First-principles data

Formula, Case, Theory, Remark, Result
wurtzite Al0.67Sc0.33N with B on 12.5% of the cation sites, "stress-free, one quasi-random Al26Sc16B6N48 cell, single domain", r2SCAN+rVV10, not checked against measurements, stiffness matrix element C11 294 GPa; stiffness matrix element C12 152 GPa; stiffness matrix element C13 124 GPa; stiffness matrix element C33 182 GPa; stiffness matrix element C44 98 GPa
"polar orthorhombic (Pca2_1) HfO2, Al on 3.12% of cation sites, Gd on 3.12% of cation sites, compensating O vacancies on 1.56% of O sites", "unstressed, one Hf30AlGdO63 special quasi-random structure, single-domain, long axis labelled 1, positive 3 along the polarization relative to the fluorite parent phase", DFT (LDA), not checked against measurements, stiffness matrix element C11 382 GPa; stiffness matrix element C22 399 GPa; stiffness matrix element C33 392 GPa; stiffness matrix element C23 135 GPa; stiffness matrix element C13 122 GPa; stiffness matrix element C12 155 GPa
wurtzite AlN with Ca on 12.5% of the cation sites and Zr on 12.5% of the cation sites, "stress-free, one quasi-random Al36Ca6Zr6N48 cell, single domain", DFT (PBEsol), not checked against measurements, stiffness matrix element C11 279 GPa; stiffness matrix element C12 135 GPa; stiffness matrix element C13 115 GPa; stiffness matrix element C33 218 GPa; stiffness matrix element C44 86 GPa
"Zn and Hf co-doped wurtzite AlN (16.7% and 16.7% of cation sites, respectively)", "single-domain (0001) epitaxial film, +3% biaxial strain, alloy modeled by one Al32Zn8Hf8N48 SQS", DFT (PBEsol), not checked against measurements, stiffness matrix element C11 273 GPa; stiffness matrix element C12 116 GPa; stiffness matrix element C13 117 GPa; stiffness matrix element C33 178 GPa; stiffness matrix element C44 102 GPa
polar Pca2₁ HfO2 containing Sr on 3.12% of cation sites together with compensating O-site vacancies on 1.56% of O sites, "coherently strained (001) film, 0% biaxial, disorder represented by one Hf31SrO63 quasirandom cell, single ferroelectric domain, 1-axis long, 3-axis parallel to the fluorite-referenced polarization", r2SCAN+rVV10, not checked against measurements, stiffness matrix element C11 390 GPa; stiffness matrix element C22 390 GPa; stiffness matrix element C33 387 GPa; stiffness matrix element C23 126 GPa; stiffness matrix element C13 116 GPa; stiffness matrix element C12 150 GPa
Mg-doped wurtzite ZnO with Mg on 16.7% of cation sites, "single-domain (0001) epitaxial film, -1% biaxial strain, alloy modeled by one Zn40Mg8O48 SQS", r2SCAN+rVV10, not checked against measurements, stiffness matrix element C11 212 GPa; stiffness matrix element C12 133 GPa; stiffness matrix element C13 118 GPa; stiffness matrix element C33 233 GPa; stiffness matrix element C44 36 GPa
"Ca and Zr co-doped wurtzite AlN (25% and 25% of cation sites, respectively)", "no applied stress, one SQS realization with cell contents Al24Ca12Zr12N48, uniformly poled (one domain)", DFT (r2SCAN), not checked against measurements, stiffness matrix element C11 220 GPa; stiffness matrix element C12 126 GPa; stiffness matrix element C13 103 GPa; stiffness matrix element C33 145 GPa; stiffness matrix element C44 75 GPa
"Sr and Zr co-doped wurtzite AlN (4.17% and 4.17% of cation sites, respectively)", "no applied stress, one SQS realization with cell contents Al44Sr2Zr2N48, uniformly poled (one domain)", hybrid DFT (HSE06), not checked against measurements, stiffness matrix element C11 355 GPa; stiffness matrix element C12 138 GPa; stiffness matrix element C13 115 GPa; stiffness matrix element C33 326 GPa; stiffness matrix element C44 108 GPa